First-principles data

Formula	Space group	Case	Method	Remark	Result
monoclinic nickel diphosphide	-	+3% biaxial strain in the (010) plane	PET-OMat-S (machine-learned potential)	-	softest optical mode frequency at q = 0 (negative if unstable) 119.8 cm-1
cubic Sc-In compound Sc7In	Fm-3m, #225	-	PET-OMAD-S (machine-learned potential)	-	softest optical mode frequency at q = 0 (negative if unstable) -30.97 cm-1
monoclinic In2BNSb2	Cm, #8	-	PET-OMat-S (machine-learned potential)	-	softest optical mode frequency at q = 0 (negative if unstable) 52.81 cm-1
orthorhombic germanium monosulfide	Pnma, #62	+0.8% uniaxial strain along [001]	r2SCAN+rVV10	-	softest optical mode frequency at q = 0 (negative if unstable) 43.09 cm-1
rhombohedral GaAl3BP5	R3m, #160	-	SevenNet-l3i5 (machine-learned potential)	-	softest optical mode frequency at q = 0 (negative if unstable) 64.60 cm-1
rhombohedral ordered Ga0.8Al0.2P0.4As0.6	R3m, #160	+3% biaxial strain in the (0001) plane	HSE06	-	softest optical mode frequency at q = 0 (negative if unstable) 49.41 cm-1
rhombohedral In2SiS	R-3m, #166	-	r2SCAN	-	softest optical mode frequency at q = 0 (negative if unstable) 76.66 cm-1
CuMoO4-III	P-1	-	PBEsol	not the ground state	softest optical mode frequency at q = 0 (negative if unstable) 97.28 cm-1
tetragonal cobalt palladium platinum nitride CoPdPt2N	P4/mmm, #123	-	HSE12s	doubtful: it relaxed to a cell whose proportions differ from the given one's by over 8%	softest optical mode frequency at q = 0 (negative if unstable) -85.77 cm-1
trigonal TiMo3Si2C6	P3m1, #156	+1.5% uniaxial strain along [0001], other dimensions held	MACE-MPA-0 (machine-learned potential)	-	softest optical mode frequency at q = 0 (negative if unstable) -116.8 cm-1
cubic copper thiophosphate	P-43m, #215	-	PET-MAD-S 1.6 (machine-learned potential)	-	softest optical mode frequency at q = 0 (negative if unstable) 81.64 cm-1
monoclinic AgGaSe2O8	C2/m, #12	-3% biaxial strain in the (001) plane	r2SCAN	-	softest optical mode frequency at q = 0 (negative if unstable) 46.06 cm-1; orientationally averaged electronic relative permittivity ε_r,∞ 3.308; polarization-averaged long-wavelength refractive index 1.819
orthorhombic strontium lanthanum silver selenide SrLaAgSe3	Cmcm, #63	-	PBEsol	-	softest optical mode frequency at q = 0 (negative if unstable) 37.32 cm-1
cubic ordered Zn2Sn0.5Si0.5O4	F-43m, #216	-	rigid-ion Morse (force field)	-	softest optical mode frequency at q = 0 (negative if unstable) 113.3 cm-1
tetragonal Mo-Pd compound MoPd3	I4/mmm, #139	-	EAM (force field)	-	softest optical mode frequency at q = 0 (negative if unstable) 123.5 cm-1
hexagonal magnesium nitride	P63/mmc, #194	-	r2SCAN	-	softest optical mode frequency at q = 0 (negative if unstable) 143.3 cm-1
monoclinic In2AlPSb2	Cm, #8	at 2 GPa	PBEsol	-	softest optical mode frequency at q = 0 (negative if unstable) 42.15 cm-1
LaLiSTe	R-3m	-0.75% biaxial strain in the (10-10) plane	HSE12s	-	softest optical mode frequency at q = 0 (negative if unstable) 53.53 cm-1
WCu2	I4/mmm	on the lattice of TaCu2	HSEsol	-	softest optical mode frequency at q = 0 (negative if unstable) 136.1 cm-1
hexagonal silver silicide Ag5Si	P-62m, #189	-	PET-OMat-S (machine-learned potential)	-	softest optical mode frequency at q = 0 (negative if unstable) -47.52 cm-1
tetragonal Cd-Hf-Zn compound Cd2HfZn3	P4/mmm, #123	-	r2SCAN	-	softest optical mode frequency at q = 0 (negative if unstable) 60.43 cm-1
trigonal scandium oxysulfide	P-3m1, #164	-	WC	-	softest optical mode frequency at q = 0 (negative if unstable) 193.7 cm-1
Ir6Ge2Si	P-6	-	PBEsol	-	softest optical mode frequency at q = 0 (negative if unstable) -72.75 cm-1
Lu2B	Fm-3m	-	PBEsol+U	-	softest optical mode frequency at q = 0 (negative if unstable) 131.3 cm-1
tetragonal Pt-Pd-Cu compound PtPd2Cu	P4/mmm, #123	-	HSEsol	-	softest optical mode frequency at q = 0 (negative if unstable) 138.0 cm-1
tetragonal Rb-Mg-Bi compound RbMgBi	P4/nmm, #129	-0.75% biaxial strain in the (110) plane	r2SCAN	-	softest optical mode frequency at q = 0 (negative if unstable) 53.31 cm-1
tetragonal calcium palladium platinum germanide CaPdPtGe2	I-4m2, #119	-	PBEsol	-	softest optical mode frequency at q = 0 (negative if unstable) 63.09 cm-1
tetragonal palladium nickel germanide PdNiGe	P4/nmm, #129	+1% uniaxial strain along [110]	PBEsol	-	softest optical mode frequency at q = 0 (negative if unstable) 97.17 cm-1
hexagonal Y-Au-Al compound YAu2Al3	P6/mmm, #191	-	PBEsol	-	softest optical mode frequency at q = 0 (negative if unstable) 88.28 cm-1; ρ_ph(300 K) in the ab plane 17.61 uOhm cm; phonon contribution to the c-axis resistivity at 300 K 14.69 uOhm cm; electron-phonon mass enhancement parameter λ 0.424; mean free path of electrons at 300 K 10.87 nm
trigonal lanthanum platinum iodide LaPtI	P-3m1, #164	-	rev-vdW-DF2	-	softest optical mode frequency at q = 0 (negative if unstable) 44.48 cm-1
tetragonal lithium yttrium aluminum oxide Li2YAlO4	I-42m, #121	-	PET-OMAD-S (machine-learned potential)	-	softest optical mode frequency at q = 0 (negative if unstable) 202.6 cm-1
Ga5P3As2	Cm	at 3 GPa	r2SCAN	-	softest optical mode frequency at q = 0 (negative if unstable) 75.34 cm-1; orientationally averaged electronic relative permittivity ε_r,∞ 9.885; polarization-averaged long-wavelength refractive index 3.144